Computed values

Q: What does r2SCAN+rVV10 give for Sn2WMoTe8 (P3m1)?
A: The mass density is 7.525 g/cm^3, the mean nearest-neighbour distance is 2.881 Å, the lattice constant a is 3.641 Å, the unit-cell parameter c is 29.56 Å and the ⟨d<sub>NN</sub>⟩ (Te site, 3-fold coordination) is 2.882 Å.

Q: What does r²SCAN give for Rb<sub>2</sub>SSb<sub>2</sub>SeTe<sub>2</sub> (P1)?
A: The mass density is 4.083 g/cm^3, the mean nearest-neighbour distance is 2.817 Å, the lattice constant a is 6.781 Å, the lattice parameter b is 7.013 Å, the unit-cell parameter c is 7.390 Å and the average distance d<sub>avg</sub> from Se to the 2 nearest atoms is 2.704 Å.

Q: What does r²SCAN give for CaMg<sub>3</sub>Si<sub>2</sub> (calcium magnesium silicide) (Pn-3m)?
A: The mass density is 1.968 g/cm^3, the mean nearest-neighbour distance is 2.851 Å, the lattice constant a is 6.584 Å, the average distance d<sub>avg</sub> from Mg to the 4 nearest atoms is 2.851 Å and the average distance d<sub>avg</sub> from Ca to the 4 nearest atoms is 2.851 Å.

Task: estimate the r²SCAN result for SrLaGe<sub>4</sub> (strontium lanthanum germanide) (I-4m2).
Answer: mass density 5.790 g/cm^3, mean nearest-neighbour distance 2.713 Å, lattice constant a 4.560 Å, unit-cell parameter c 14.26 Å and ⟨d<sub>NN</sub>⟩ (Ge site, 3-fold coordination) 2.508 Å

Q: What does r²SCAN give for intermetallic Nb<sub>3</sub>W<sub>2</sub>Mo (P2/m)?
A: The mass density is 12.25 g/cm^3, the mean nearest-neighbour distance is 2.721 Å, the lattice constant a is 2.798 Å, the lattice parameter b is 4.555 Å, the unit-cell parameter c is 7.894 Å and the conventional-cell β is 90.20 deg.

Task: estimate the HSE06 result for CdHg<sub>2</sub>Zn<sub>2</sub>S<sub>5</sub> (cadmium mercury zinc sulfide) (I-4m2).
Answer: mass density 5.731 g/cm^3, mean nearest-neighbour distance 2.457 Å, lattice constant a 4.020 Å, unit-cell parameter c 28.85 Å and ⟨d<sub>NN</sub>⟩ (S site, 4-fold coordination) 2.477 Å

Q: What does r²SCAN give for CaO<sub>6</sub>SrTeZn (Cm)?
A: The mass density is 5.660 g/cm^3, the mean nearest-neighbour distance is 2.038 Å, the lattice constant a is 9.606 Å, the lattice parameter b is 5.562 Å, the unit-cell parameter c is 5.607 Å and the conventional-cell β is 125.3 deg.

Task: estimate the r2SCAN+D3(BJ) result for HgGaSSe (R3m).
Answer: mass density 6.663 g/cm^3, mean nearest-neighbour distance 2.487 Å, lattice constant a 3.728 Å and ⟨d<sub>NN</sub>⟩ (Hg site, 4-fold coordination) 2.597 Å

Task: estimate the r²SCAN result for Ni<sub>2</sub>PdS<sub>4</sub> (nickel palladium sulfide) (Cmmm).
Answer: mass density 5.348 g/cm^3, mean nearest-neighbour distance 2.369 Å, lattice constant a 6.678 Å, lattice parameter b 9.558 Å, unit-cell parameter c 3.425 Å and average first-shell bond length around the S site 2.382 Å

Q: What does HSE06 give for Zr2TaNb5Se12 (P1)?
A: The mass density is 6.150 g/cm^3, the mean nearest-neighbour distance is 2.563 Å, the lattice constant a is 8.141 Å, the lattice parameter b is 8.143 Å, the unit-cell parameter c is 8.145 Å and the average first-shell bond length around the Se site is 2.661 Å.

Task: estimate the r²SCAN result for Be<sub>4</sub>Cd<sub>2</sub>S<sub>3</sub>Se<sub>3</sub> (P3m1).
Answer: mass density 4.275 g/cm^3, mean nearest-neighbour distance 2.198 Å, lattice constant a 3.757 Å, unit-cell parameter c 18.88 Å and ⟨d<sub>NN</sub>⟩ (Cd site, 4-fold coordination) 2.508 Å

Q: What does r²SCAN give for In2P2S2Te5Se (P1)?
A: The mass density is 4.532 g/cm^3, the mean nearest-neighbour distance is 2.329 Å, the lattice constant a is 6.650 Å, the lattice parameter b is 6.794 Å, the unit-cell parameter c is 8.766 Å and the mean nearest-neighbour (NN) separation for selenium is 2.241 Å.

Q: What does r²SCAN give for HfTi<sub>3</sub>C<sub>4</sub> (hafnium titanium carbide) (Cmmm)?
A: The mass density is 7.143 g/cm^3, the mean nearest-neighbour distance is 2.187 Å, the lattice constant a is 6.241 Å, the lattice parameter b is 8.821 Å, the unit-cell parameter c is 3.126 Å and the ⟨d<sub>NN</sub>⟩ (Hf site, 6-fold coordination) is 2.246 Å.

Q: What does r²SCAN give for InGaS2 (Ima2)?
A: The mass density is 4.287 g/cm^3, the lattice constant a is 6.887 Å, the lattice parameter b is 9.156 Å and the unit-cell parameter c is 6.110 Å.

Task: estimate the HSE06 result for BeSe<sub>2</sub>Te<sub>3</sub>Zn<sub>4</sub> (Cm).
Answer: mass density 5.350 g/cm^3, mean nearest-neighbour distance 2.458 Å, lattice constant a 21.51 Å, lattice parameter b 4.147 Å, unit-cell parameter c 5.863 Å and conventional-cell β 105.7 deg

Task: estimate the HSE06 result for AgBa<sub>2</sub>Cd<sub>2</sub>CuS<sub>5</sub> (Cm).
Answer: mass density 5.209 g/cm^3, mean nearest-neighbour distance 2.595 Å, lattice constant a 14.56 Å, lattice parameter b 4.182 Å, unit-cell parameter c 9.596 Å and conventional-cell β 114.9 deg

Q: What does r²SCAN give for C<sub>6</sub>GeSi<sub>5</sub> (P-4m2)?
A: The mass density is 3.727 g/cm^3, the mean nearest-neighbour distance is 1.895 Å, the lattice constant a is 3.106 Å, the unit-cell parameter c is 13.17 Å and the ⟨d<sub>NN</sub>⟩ (Ge site, 4-fold coordination) is 1.954 Å.

Q: What does r²SCAN give for Ge<sub>3</sub>Hf<sub>4</sub>Nb<sub>2</sub>SiTa<sub>2</sub> (C2)?
A: The mass density is 11.52 g/cm^3, the mean nearest-neighbour distance is 2.741 Å, the lattice constant a is 5.433 Å, the lattice parameter b is 14.73 Å, the unit-cell parameter c is 5.433 Å and the conventional-cell β is 91.02 deg.

Q: What does GGA-PBEsol give for CsKSe (cesium potassium selenide) (P4<sub>2</sub>/mmc)?
A: The mass density is 3.223 g/cm^3, the mean nearest-neighbour distance is 3.476 Å, the lattice constant a is 5.687 Å, the unit-cell parameter c is 7.996 Å and the ⟨d<sub>NN</sub>⟩ (K site, 4-fold coordination) is 3.476 Å.

Q: What does r²SCAN give for intermetallic ZrTiFe<sub>4</sub> (F-43m) (remark: doubtful)?
A: The mass density is 7.104 g/cm^3, the mean nearest-neighbour distance is 2.603 Å, the lattice constant a is 6.972 Å and the ⟨d<sub>NN</sub>⟩ (Zr site, 16-fold coordination) is 2.923 Å.

Task: estimate the r²SCAN result for silver orthovanadate (Ag<sub>3</sub>VO<sub>4</sub>) (Imm2).
Answer: mass density 6.303 g/cm^3, mean nearest-neighbour distance 1.919 Å, lattice constant a 5.869 Å, lattice parameter b 7.233 Å, unit-cell parameter c 5.443 Å and average first-shell bond length around the Ag site 2.443 Å

Task: estimate the r²SCAN result for Ag<sub>2</sub>CdPbO<sub>4</sub> (silver cadmium lead oxide) (I-42m).
Answer: mass density 7.318 g/cm^3, mean nearest-neighbour distance 2.165 Å, lattice constant a 4.986 Å, unit-cell parameter c 10.94 Å and ⟨d<sub>NN</sub>⟩ (Ag site, 4-fold coordination) 2.326 Å

Task: estimate the r²SCAN result for GeSc<sub>4</sub>Si<sub>3</sub> (Cm).
Answer: mass density 3.816 g/cm^3, mean nearest-neighbour distance 2.609 Å, lattice constant a 8.000 Å, lattice parameter b 7.375 Å, unit-cell parameter c 5.355 Å and conventional-cell β 111.9 deg

Q: What does r²SCAN give for intermetallic CrIr<sub>5</sub> (Cmmm)?
A: The mass density is 20.13 g/cm^3, the mean nearest-neighbour distance is 2.680 Å, the lattice constant a is 3.815 Å, the lattice parameter b is 11.47 Å, the unit-cell parameter c is 3.820 Å and the ⟨d<sub>NN</sub>⟩ (Ir site, 12-fold coordination) is 2.703 Å.